Computed values

At the r²SCAN level, monoclinic Ge2 Rb2 Se5 in #14 (keeping the K₂Ge₂Se₅ lattice) shows a conduction-band effective mass of 0.46 m0.

At the DFT-LDA level, rhombohedral lithium hexachloroniobate in #148 shows a conduction-band effective mass of 1.42 m0.

At the GGA-PBEsol level, orthorhombic Ag1 Ba1 Lu1 S3 in #63 (biaxially strained by +1% in the (001) plane) shows a conduction-band effective mass of 0.65 m0.

At the GLLB-SC level, MgGeAs2 in I-42d (-1.2% biaxial strain in the (100) plane) shows a conduction-band effective mass of 0.11 m0.